{"formula": "inverse Heusler Fe2CoGa", "xc": "LDA", "Fe spin moment [Bohr magnetons]": 2.44, "Co spin moment [Bohr magnetons]": 0.99}